AlB5As6 in Amm2, #38; r²SCAN+D3(BJ); hole eff. mass (directional harmonic avg.) 0.509 m_0
ZrHfO4 (zirconium hafnium oxide) in I-4m2, #119; optB88-vdW (remark: doubtful); hole eff. mass (directional harmonic avg.) 2.087 m_0